Simulation summary

[DFT-r2SCAN] USc2Ni9 (R-3m): rms electron velocity at the Fermi level = 1.77 10⁵ m/s, ωp (E ∥ a) = 2.32 eV, ωp,b = 2.32 eV, plasma frequency for light polarized along c = 2.37 eV
[DFT-r2SCAN] UCo2Si2 (I4/mmm): rms electron velocity at the Fermi level = 3.93 10⁵ m/s, ωp (E ∥ a) = 3.67 eV, ωp,b = 3.67 eV, plasma frequency for light polarized along c = 4.27 eV
[DFT-r2SCAN] ZrAl2 (Cmmm): rms electron velocity at the Fermi level = 5.77 10⁵ m/s, ωp (E ∥ a) = 3.64 eV, ωp,b = 4.22 eV, plasma frequency for light polarized along c = 3.19 eV
[DFT-r2SCAN] Lu2FeAl3 (R-3m): rms electron velocity at the Fermi level = 4.42 10⁵ m/s, ωp (E ∥ a) = 4.22 eV, ωp,b = 4.22 eV, plasma frequency for light polarized along c = 4.57 eV
[DFT-r2SCAN] SrCu2Al3 (Cmcm): rms electron velocity at the Fermi level = 5.95 10⁵ m/s, ωp (E ∥ a) = 2.21 eV, ωp,b = 3.64 eV, plasma frequency for light polarized along c = 3.41 eV
[DFT-r2SCAN] Hf2NiAl8 (P4/mmm): rms electron velocity at the Fermi level = 6.02 10⁵ m/s, ωp (E ∥ a) = 5.23 eV, ωp,b = 5.23 eV, plasma frequency for light polarized along c = 3.30 eV
[DFT-r2SCAN] Nb2W3Mo2 (R-3m): rms electron velocity at the Fermi level = 7.90 10⁵ m/s, ωp (E ∥ a) = 6.67 eV, ωp,b = 6.67 eV, plasma frequency for light polarized along c = 6.18 eV
[DFT-r2SCAN] Fe4Co5 (I4/mmm): rms electron velocity at the Fermi level = 7.81 10⁵ m/s, ωp (E ∥ a) = 6.85 eV, ωp,b = 6.85 eV, plasma frequency for light polarized along c = 6.68 eV